Computed values

- amorphous GeS2, one H2O molecule, at one cell's bottleneck, centred 2.45 Å from the nearest atom of the undisturbed glass, closest contact H to S 2.22 Å, at the transition state: r2SCAN+rVV10 (remark: a learned potential made the glass) 7th highest harmonic vibrational wavenumber of the guest in the rigid glass 240 cm-1, 8th highest harmonic vibrational wavenumber of the guest in the rigid glass 160 cm-1